First-principles data

C6H4INS2 [P212121]; r2SCAN+rVV10; number of electrons in occupied 2p states per C atom 2.9; occupied C 2p band center relative to the valence band maximum -5.66 eV; number of electrons in occupied 1s states per H atom 0.7; occupied H 1s band center relative to the valence band maximum -6.47 eV; number of electrons in occupied 2p states per N atom 3.5; occupied N 2p band center relative to the valence band maximum -4.73 eV
PrNpO2I2 [P4mm]; r2SCAN+rVV10; number of electrons in occupied 5d states per Pr atom 1.3; occupied Pr 5d band center relative to the valence band maximum -5.01 eV; number of electrons in occupied 6d states per Np atom 1.4; occupied Np 6d band center relative to the valence band maximum -4.84 eV; number of electrons in occupied 5f states per Np atom 4.2; occupied Np 5f band center relative to the valence band maximum -0.38 eV